Simulation summary

1. NaBaNdSi$_3$O$_9$ in P2$_1$2$_1$2$_1$: DFT (r2SCAN) m$_e$* 0.47 m₀
2. C7H5CaNO5 in No. 14: r2SCAN+rVV10 m$_e$* 12.00 m₀